Simulation summary

Calculations on Mg4CdSe5 (P3m1) with an optimally tuned hybrid (PBE-based, with a spin-orbit correction) yield a theoretical difference between the minimum direct gap and the fundamental gap with the optimally tuned hybrid functional of 0.00 eV.
Calculations on Fe_Si in X2 phase yttrium oxyorthosilicate with the study of a defect (r2SCAN, against HSE06's band edges) yield an energy of formation of the defect with the Fermi energy at the gap centre, in the growth limit that favours it of 0.50 eV.
With r2SCAN+rVV10, we obtain for Bi3TeS6 (P2_1/m) a B_0 of 32 GPa.
Calculations on LaP7 (P2_1/c) (start: r²SCAN) with GW (G0W0@r2SCAN) yield a theoretical energy band gap of 1.44 eV.
With r2SCAN meta-GGA, we obtain for a dilute In impurity in Ta2Mo2C3 (C2/m) an In solution enthalpy of 2.86 eV, a solution energy of In at the solubility limit of 2.92 eV and an In impurity relaxation volume Ω_rel of 4.3 Å³.
With r2SCAN+rVV10, we obtain for Bi4O4Se3 (Amm2) a net magnetization of 0.00 μB/atom.
With HSE06 hybrid DFT, we obtain for Co16CrGe7O32 (P-43m) (remark: the magnetic order is undecided) a maximum on-site magnetic moment of 2.63 μ_B and a μ_0M of 0.93 T.
Calculations on Sc6NiTe2 (P-62m) with r2SCAN+rVV10 yield a maximum on-site magnetic moment of 0.06 μ_B, a μ_0M of 0.04 T and a Fermi-level spin polarization magnitude of 19 %.
Calculations on Hf2In5 (P4/mbm) with r2SCAN meta-GGA yield an atomic volume of 23.2 Å³ per atom.
With r2SCAN+U, we obtain for Cu8Al15SiO32 (C2/m) an atomic volume of 9.3 Å³ per atom.
With r2SCAN+rVV10, we obtain for the (112) facet of Y2Zr3Si4 (P4_12_12) a specific surface energy of 2.10 J/m2.
With r2SCAN meta-GGA, we obtain for Nb7Zn6 (R-3m) a net magnetization of 0.00 μB/atom.